RuHfN2 (space group P-6m2) was studied in PET-MAD-S 1.6 (machine-learned potential), where its minimum optical phonon frequency ω_min at the Γ point (imaginary modes negative) equals -420.6 cm⁻¹.